First-principles data

Calculations on the (001) intermetallic Sc5Rh6Ga surface (Immm, orthorhombic) (6.7-Å-thick slab) with HSE06 yield an E_vac − E_F of 4.2 eV.
With r²SCAN, we obtain for intermetallic PtCo2CuAl4 (I4/mmm, tetragonal) (remark: doubtful: the cell and its end members may not have kept one structure) an E_mix (ref. PtCu3Al4 and PtCo3Al4, both Im-3m) of -10.30 meV atom⁻¹.
With PBEsol, we obtain for a neutral interstitial H atom in intermetallic Au5In3 (Cmcm, orthorhombic) (supercell of 32 atoms) an average DOS within approximately ±0.4 eV of the Fermi level of 0.322 states/eV per atom.
Calculations on the (100) facet of Zr2PtSi2 (zirconium platinum silicide) (Immm, orthorhombic) (7.6-Å-thick slab) with HSE12 yield a computed band gap E_g of 0.0 eV.
With PBEsol, we obtain for Se substituting for S (site 3 of 5) in a sheet of Hf3Ti2S10 (1 in 20) a computed widest band gap in the vicinity of the Fermi level of 0.451 eV and a computed ε(lowest unoccupied) − ε(highest occupied) of 0.451 eV.
Calculations on the (100) facet of MnPdP (manganese palladium phosphide) (P4/nmm, tetragonal) (3.6-Å-thick slab) with PBEsol yield a surface energy per unit area of 1.8 J m-2.
Calculations on Pd3Te3Se (Cm, monoclinic) with PBEsol yield a formation energy of -0.3 eV/atom.
Calculations on intermetallic Ti3Pt (Pm-3n, cubic) with OFR2 yield an average DOS within approximately ±0.4 eV of the Fermi level of 1.246 states/eV per atom.
Calculations on the (010) surface of La5Ag4 (C2/m) (8.0 Å film) with PBEsol yield an average DOS within approximately ±0.2 eV of the Fermi level of 1.141 states/eV per atom.
With MACE-MPA-0 (machine-learned potential), we obtain for MnNiSe3 (manganese nickel selenide) (R-3, rhombohedral) (remark: not the ground state) an elastic stiffness constant C44 of 25.50 GPa, a Γ-point frequency of the computational cell's topmost phonon branch of 191.3 cm^-1, an E_mix (ref. Ni2Se3 and Mn2Se3, both R-3) of 11.96 meV atom⁻¹, a Hill-averaged Poisson ratio of 0.252, a longitudinal acoustic velocity (polycrystalline average) of 3.573 km s⁻¹ and an isotropic aggregate V_S of 2.058 km s⁻¹.
With HSE06, we obtain for Cs2SrSn2S4 (C2/m) a formation energy of -1.2 eV/atom.
Calculations on Yb4H4BrCl3 (I4mm, tetragonal) with HSE06 yield a bulk modulus K of 18 GPa.
With rev-vdW-DF2, we obtain for a neutral vacancy on the S sublattice (site 2 of 2) in Cd2Zn2S3Se (Fmm2, orthorhombic) (supercell of 32 atoms) a computed widest band gap in the vicinity of the Fermi level of 1.150 eV and a computed ε(lowest unoccupied) − ε(highest occupied) of 1.150 eV.
Calculations on Ge substituting for Ga (site 1 of 2) in Sc3GaO6 (R-3) (1 in 4) with PBEsol (remark: doubtful) yield a M_tot per cell of 0.173 μB and a max. atomic spin moment m_s of 0.014 μB.
Calculations on Sr3Tl6As4P2 (P-1, triclinic) with PBEsol yield a cell volume per atom of 29 Å³/atom.
With r²SCAN, we obtain for a neutral vacancy on the Al sublattice (3-fold site) in In3Al2N3As2 (Cm, monoclinic) (30 atoms per supercell, pure elements as reference) a formation energy E_f of 4.8 eV.
With r²SCAN, we obtain for Ge substituting for Ga in Nb6CrGa2 (P31m) (1 in 6) a substitutional energy of -0.6 eV.
Calculations on Sn at the Sb position (site 2 of 2) in B5P2AsSb2 (R3m, rhombohedral) (substitution level 1/6) with B1WC (remark: doubtful) yield a computed widest band gap in the vicinity of the Fermi level of 0.397 eV, a M_tot per cell of 0.000 μB and a max. atomic spin moment m_s of 0.000 μB.
Calculations on the (110) facet of BaWN3 (barium tungsten nitride) (C2/m, monoclinic) (14.9-Å-thick slab) with HSE06 yield an average distance from each atom to its closest neighbor of 1.890 Å, a film thickness measured between the outermost atomic centers of 14.02 Å and a shortest interatomic distance of 1.313 Å.
With PBEsol, we obtain for Ti at the Mo position in CsMo3S3 (cesium molybdenum sulfide) (P6_3/m, hexagonal) (substitution level 1/12) a substitutional energy of -0.5 eV.
Calculations on MnRh2Sb (manganese rhodium antimonide) (I4/mmm, tetragonal) with r²SCAN yield an average DOS within approximately ±0.4 eV of the Fermi level of 0.366 states/eV per atom, a spin polarisation near the Fermi level of 10.75 % and a max. atomic spin moment m_s of 4.057 μB.
Calculations on the (001) facet of AlVO4 (aluminum vanadium oxide) (C2/m, monoclinic) (6.0-Å-thick slab) with HSE06 yield an E_vac − E_VBM of 8.2 eV.
With PBEsol, we obtain for WMoSiGe3 (Amm2, orthorhombic) an average DOS within approximately ±0.4 eV of the Fermi level of 0.225 states/eV per atom.
Calculations on a neutral vacancy on the Be sublattice in BeO (beryllium oxide) (Pm-3n, cubic) (supercell of 48 atoms) with PBEsol yield a M_tot per cell of 2 μB and a max. atomic spin moment m_s of 0.328 μB.